Simulation summary

clean TiN (100) facet, inhibitor layer of 1-hexene (bound by BuCHCH2 → C6H11* + ½ H2), 1.78 nm² supercell | RPBE//r²SCAN+rVV10 (remark: r2SCAN+rVV10 missed its lab check on layers' densities and losses; this layer may not form) | reaction energy per added molecule (from 0 to 0.6 per nm²): 0.84 eV